{"formula": "acid dissociation equilibrium [Au(C6H5N3)(H2O)3]³⁺ ⇌ [Au(C6H5N3)(OH)(H2O)2]²⁺ + H⁺ in water", "case": "ligand, in any protonation state: benzotriazole", "xc": "DLPNO-CCSD(T)/CBS//B3LYP-D4 plus ωB97M-V/SMD solvation with no outer waters and a literature proton hydration energy", "remark": "the same calculation in ωB97M-V/SMD missed its lab check; the method's mean absolute error on like measurements is 4.4 log units", "pK_a at 25 °C": -19.6}